Compound, Space group, System, Theory, Remark, Result
a-In-Ga-O (cation ratio In:Ga = 1:2), -, "O atom (neighbours Ga at 1.84 Å (which has 5 O), In at 2.16 Å (6 O), In at 2.30 Å (6 O)), no defects, quench #4, broadening = 1 eV, energy calibrated to expt. ZnO peak", LAK with a full core hole on r2SCAN geometries, such values missed their lab check; a learned potential made the glass, "O K-edge absorption threshold (taken at a cross-section of 0.25 Mb) 531.71 eV; O K-edge XAS intensity-weighted average energy (IWAE, 528–548 eV) 538.16 eV; X-ray absorption peak energy E_p (O K edge, 1st of 2 peaks) 533.4 eV; absorption peak position E_peak at the O K edge (peak 2 of 2) 536.8 eV"
h-BN, P6_3/mmc, "defect pair of an aluminum-on-boron substitution and antisite boron on the nitrogen sublattice, at the measured lattice, charge -2, atom: B with 3 B at 1.60 to 1.79 Å and 1 Al at 1.88 Å, part of the defect", HSE06 ΔSCF on r2SCAN geometries, "such values missed their lab check, which had only other elements", binding-energy shift of the B 1s photoemission peak from its position in the defect-free material -7.93 eV
CH2CHCH adsorbed on Ni-terminated δ-Ni2Si(100) (axes b < a < c) precovered with 11.5 Si per nm², -, 1.05 nm² cell, rev-vdW-DF2, this method missed its lab check on clean surfaces; the surface itself rearranges, energy of formation from CH4(g) and H2(g) 2.20 eV; shift in adsorption energy vs. the clean surface (positive if weaker) -0.64 eV
TaB2, P6/mmm, "bound C–vacancy pair, with the vacancy on the Ta site,, C-B coordination number 3, off-lattice host B, incl. vacancy formation, μ_C from diamond, μ_Ta from the pure element", DFT (r2SCAN), "not checked against measurements; the real crystal is probably full of vacancies, unlike this ideal one", E_sol (no ZPE) 4.73 eV